Calculated properties

CCSD(T)//ωB97X-D3(BJ) run on SnCl4⁻ + NH3 channel of dissociative attachment to SnCl4(NH3) in the gas phase (remark: not checked against measurements) finished: thermochemical threshold E_th(0 K) = -1.75 eV
PBE0-D3(BJ)//ωB97X-D3(BJ) run on gas-phase dissociative electron attachment e⁻ + AlMe2(iPr-amd) → AlMe(iPr-amd)⁻ + CH3, iPr-amd: N,N'-diisopropylacetamidinato (remark: not checked against measurements) finished: thermochemical threshold E_th(0 K) = 3.22 eV
CCSD(T)//ωB97X-D3(BJ) run on gas-phase ion-pair formation e⁻ + SiMe3(OtBu) → SiMe2(OtBu)⁺ + CH3⁻ + e⁻ (remark: not checked against measurements) finished: thermochemical threshold E_th(0 K) = 9.67 eV
CCSD(T)//ωB97X-D3(BJ) run on gas-phase ion-pair formation e⁻ + Rh(NH2)(chd) → Rh(NH2)⁻ + chd⁺ + e⁻, chd: 1,3-cyclohexadiene (remark: not checked against measurements; some of this molecule's thresholds have a large triples correction) finished: thermochemical threshold E_th(0 K) = 10.65 eV